Sb2AsSe2 in C2/m; r2SCAN + SOC (remark: The undoped crystal's own electrons and holes change the coefficient by 10 μV/K or more up to 10¹⁹ per cm³ at 300 K, up to 10¹⁹ at 600 K and up to 10²⁰ at 900 K, and the second set's often at heavier doping and lower temperature too. Those values, of which some even have their sign reversed, hang on the gap, and on giving electrons and holes the same relaxation time. r2SCAN usually makes a gap too narrow. HSE06 gives these bands a gap of 0.29 eV); undoped conductivity over relaxation time (300 K) 0.19 ×10¹⁸ per Ω m s; undoped conductivity over relaxation time (600 K) 1.3 ×10¹⁸ per Ω m s; undoped conductivity over relaxation time (900 K) 3.5 ×10¹⁸ per Ω m s
Cs2SnAs2 in Ibam; HSE06 + SOC; undoped conductivity over relaxation time (900 K) 0.00023 ×10¹⁸ per Ω m s
sulvanite-type copper tantalum selenide; r2SCAN + SOC; undoped conductivity over relaxation time (900 K) 0.00027 ×10¹⁸ per Ω m s
Rb2Sn2O3 in R-3m; HSE06 + SOC; undoped conductivity over relaxation time (a, 900 K) 0.00011 ×10¹⁸ per Ω m s; undoped conductivity over relaxation time (c, 900 K) 8.3e-05 ×10¹⁸ per Ω m s
In7GeIrO8 in F-43m; r2SCAN + SOC (remark: The undoped crystal's own electrons and holes change the coefficient by 10 μV/K or more up to 10¹⁸ per cm³ at 600 K and up to 10²⁰ at 900 K, and the second set's often at heavier doping and lower temperature too. Those values, of which some even have their sign reversed, hang on the gap, and on giving electrons and holes the same relaxation time. r2SCAN usually makes a gap too narrow. HSE06 gives these bands a gap of 1.29 eV; The holes are so heavy that they may hop rather than move in bands, which the calculation assumes); undoped conductivity over relaxation time (600 K) 0.017 ×10¹⁸ per Ω m s; undoped conductivity over relaxation time (900 K) 0.26 ×10¹⁸ per Ω m s
half-Heusler DyNiBi; HSE06; undoped conductivity over relaxation time (300 K) 0.013 ×10¹⁸ per Ω m s; undoped conductivity over relaxation time (600 K) 0.68 ×10¹⁸ per Ω m s; undoped conductivity over relaxation time (900 K) 3.1 ×10¹⁸ per Ω m s
BaAu2SiS4 in I222; r2SCAN + SOC; undoped conductivity over relaxation time (a, 600 K) 4.6e-05 ×10¹⁸ per Ω m s; undoped conductivity over relaxation time (a, 900 K) 0.0033 ×10¹⁸ per Ω m s; undoped conductivity over relaxation time (b, 600 K) 5.8e-05 ×10¹⁸ per Ω m s; undoped conductivity over relaxation time (b, 900 K) 0.0039 ×10¹⁸ per Ω m s; undoped conductivity over relaxation time (c, 600 K) 4.7e-05 ×10¹⁸ per Ω m s; undoped conductivity over relaxation time (c, 900 K) 0.0033 ×10¹⁸ per Ω m s
Ag3InGa2Se6 in I-4; r2SCAN + SOC (remark: The undoped crystal's own electrons and holes change the coefficient by 10 μV/K or more up to 10¹⁹ per cm³ at 900 K, and the second set's often at heavier doping and lower temperature too. Those values, of which some even have their sign reversed, hang on the gap, and on giving electrons and holes the same relaxation time. r2SCAN usually makes a gap too narrow. HSE06 gives these bands a gap of 1.21 eV); undoped conductivity over relaxation time (a, 600 K) 0.0049 ×10¹⁸ per Ω m s; undoped conductivity over relaxation time (a, 900 K) 0.088 ×10¹⁸ per Ω m s; undoped conductivity over relaxation time (c, 600 K) 0.0055 ×10¹⁸ per Ω m s; undoped conductivity over relaxation time (c, 900 K) 0.096 ×10¹⁸ per Ω m s
Ba2BiInO6 in Fm-3m; r2SCAN + SOC (remark: The undoped crystal's own electrons and holes change the coefficient by 10 μV/K or more up to 10¹⁹ per cm³ at 300 K, up to 10²⁰ at 600 K and up to 10²¹ at 900 K, and the second set's often at heavier doping and lower temperature too. Those values, of which some even have their sign reversed, hang on the gap, and on giving electrons and holes the same relaxation time. r2SCAN usually makes a gap too narrow. HSE06 gives these bands a gap of 0.89 eV); undoped conductivity over relaxation time (300 K) 0.42 ×10¹⁸ per Ω m s; undoped conductivity over relaxation time (600 K) 2.4 ×10¹⁸ per Ω m s; undoped conductivity over relaxation time (900 K) 5.3 ×10¹⁸ per Ω m s
spinel Y2MgSe4; r2SCAN + SOC; undoped conductivity over relaxation time (900 K) 0.00017 ×10¹⁸ per Ω m s
Bi2PdO4 in P4/ncc; HSE06 + SOC; undoped conductivity over relaxation time (a, 900 K) 0.0015 ×10¹⁸ per Ω m s; undoped conductivity over relaxation time (c, 900 K) 0.0044 ×10¹⁸ per Ω m s
Zr3Pd4As4 in Pm; HSE06 + SOC; undoped conductivity over relaxation time (third, 300 K) 16 ×10¹⁸ per Ω m s; undoped conductivity over relaxation time (third, 600 K) 17 ×10¹⁸ per Ω m s; undoped conductivity over relaxation time (third, 900 K) 18 ×10¹⁸ per Ω m s